Ta substituting for Hf in BaHfZn2 (P4/mmm) (1 in 8) was studied in DFT (PBEsol), where its lattice parameter c equals 7.595 angstrom, its ⟨d⟩ from the doped site to its 8 NNs equals 2.772 angstrom and its relative change in mean atomic volume equals -0.511 %.